- Li2FeV(PO4)2 [P21/m]: HSE06 hybrid DFT calculated smallest direct gap 3.50 eV
- cerium disilicide [I41/amd, No. 141]: r2SCAN meta-GGA Ce-5d N(EF) per eV per Ce atom 0.47, Ce-4f N(EF) per eV per Ce atom 0.97, Si-3p N(EF) per eV per Si atom 0.21
- RbLi2Br3 [Immm, No. 71]: r2SCAN+rVV10 occupation n_4p per Rb atom 6.0, occupied Rb 4p band center relative to the valence band maximum -9.26 eV, occupation n_4p per Br atom 5.8, occupied Br 4p band center relative to the valence band maximum -1.28 eV
- RbBi3O4I2 [Amm2, No. 38]: r2SCAN meta-GGA energy separation between the two highest valence bands 0.10 eV
- Si(SO4)2 [C2/m, No. 12]: r2SCAN+rVV10 shifted to the HSE06 gap refractive index n along [010] at λ = 589 nm 1.56, refractive index at 18° from [001] at a wavelength of 589 nm 1.64, refractive index at 589 nm in a direction 12° from the a axis 1.68
- MgCo4O8 [C2/m]: r2SCAN+U ΔE to next VB (same spin) 0.07 eV
- Y2Rh5Sb3 [Cmc21, No. 36]: r2SCAN meta-GGA volume per atom 19 Å3/atom
- Na2LiFeN2 [Ibam, No. 72]: r2SCAN+rVV10 ħω_p 2.12 eV, √⟨v_F²⟩ 2.94 ×10⁵ m/s, resistivity–mean free path product (ρλ) 35.4 ×10⁻¹⁶ Ω m², minimum plasma frequency 1.04 eV, highest plasma frequency ωp in any direction 3.21 eV, ρλ along the most favorable axis 16.2 ×10⁻¹⁶ Ω m²
- C10H8FeN4O2 [P-1]: r2SCAN+rVV10 shifted to the HSE06 gap zero-frequency electronic refractive index 2.06, electronic dielectric constant 4.23, n at 589 nm 2.21, Δn(λ → ∞) 0.227, birefringence Δn at 589 nm 0.316, threshold energy for direct absorption of 1 per micrometer 2.63 eV
- BaRhBN [P4/nmm, No. 129]: r2SCAN meta-GGA (remark: metallic, and in good metals electrons carry most of the heat) B/G 2.67, longitudinal elastic wave velocity (vl) 4.71 km/s, sound velocity vT (shear mode) 2.35 km/s, mean sound velocity vm 2.64 km/s, Debye temperature 313 K, theoretical minimum κL 0.83 W/(m K)
- Hf3CoIn [P21/m]: r2SCAN meta-GGA magnitude of CQ(In) 211 MHz, max. NQR freq. (In) 32.8 MHz
- ordered Sc2Te2.5Se0.5 [C2/m, No. 12]: r2SCAN+rVV10 imaginary part of the dielectric constant due to interband transitions at 0.5 eV 1.4, imaginary part of the dielectric constant due to interband transitions at 0.75 eV 0.53, imaginary part of the dielectric constant due to interband transitions at 1 eV 0.53, imaginary part of the dielectric constant due to interband transitions at 1.25 eV 2.4, imaginary part of the dielectric constant due to interband transitions at 1.5 eV 9.2, imaginary part of the dielectric constant due to interband transitions at 2 eV 15
- Rb3Pb2SnCl9 [P-3m1]: r2SCAN shifted to the HSE06 gap with spin–orbit coupling ordinary index no at 589 nm (E ⊥ c) 2.20, refractive index at 589 nm for light polarized along c 2.22
- NiN2S2 [C2/m, No. 12]: r2SCAN+rVV10 magnitude of CQ(N) 5.69 MHz, max. NQR freq. (N) 4.28 MHz, sulfur electric field gradient (Vzz) -3.12 ×10²¹ V/m², electric field gradient asymmetry η at the sulfur nucleus 0.01, magnitude of CQ(S) 5.24 MHz, max. NQR freq. (S) 2.62 MHz
- RbGaAs [C2/m, No. 12]: r2SCAN with spin–orbit coupling valence-band spin splitting 0.00 meV, coefficient α of the SOC-induced valence-band spin splitting 0.00 eV Å, energy separation of the spin-split conduction bands 0.00 meV, spin-splitting parameter α of the conduction band 0.00 eV Å
- BaCaMgAs2 [Cmc21]: HSE06 hybrid DFT calculated smallest direct gap 1.47 eV, calculated SOC-corrected band gap 1.18 eV
- ZnIr2Se4 [Fd-3m, No. 227]: r2SCAN meta-GGA n-type DOS effective mass 0.96 m₀, electron effective density of states (Nc) at room temperature 2.4e+19 cm⁻³, energy distance from the lowest conduction band to the next 0.00 eV, effective mass of holes 1.7 m₀, mh* (DOS) 9.8 m₀, VB effective density of states at room temperature 7.7e+20 cm⁻³
- CrCoSi2 [P21, No. 4]: HSE06 hybrid DFT calculated band gap Eg 0.0 eV
- CsErP4O12 [P21/c, No. 14]: r2SCAN meta-GGA cesium electric field gradient (Vzz) -6.44 ×10²¹ V/m², electric field gradient asymmetry η at the cesium nucleus 0.39, magnitude of CQ(Cs) 0.534 MHz, max. NQR freq. (Cs) 0.113 MHz
- Hf4Nb2Ga3C3 [C2/c, No. 15]: r2SCAN meta-GGA electronic DOS at the Fermi energy 0.34 per eV per atom
- FeAuO3 [C2/m, No. 12]: r2SCAN+U n-type DOS effective mass 2.1 m₀, electron effective density of states (Nc) at room temperature 7.6e+19 cm⁻³, energy separation to the next conduction band of the same spin 0.52 eV, effective mass of holes 2.1 m₀, mh* (DOS) 6.4 m₀, VB effective density of states at room temperature 4.1e+20 cm⁻³
- Mn6FeCo [P4/mmm]: r2SCAN meta-GGA imaginary part of the dielectric constant due to interband transitions at 0.5 eV 24, imaginary part of the dielectric constant due to interband transitions at 0.75 eV 35, imaginary part of the dielectric constant due to interband transitions at 1 eV 40, imaginary part of the dielectric constant due to interband transitions at 1.25 eV 38, imaginary part of the dielectric constant due to interband transitions at 1.5 eV 33, imaginary part of the dielectric constant due to interband transitions at 2 eV 28
- Ca2ScAlSe5 [Cmc21, No. 36]: r2SCAN meta-GGA dNN(Al–Se) 2.32 Å, dNN(Sc–Se) 2.62 Å, dNN(Ca–Se) 2.95 Å
- Cs2BiWO4(PO4) [Ibca, No. 73]: r2SCAN meta-GGA electron effective mass along a 1.3 m₀, electron mass parallel to the b-axis 1.9 m₀, conduction-band effective mass along c 14 m₀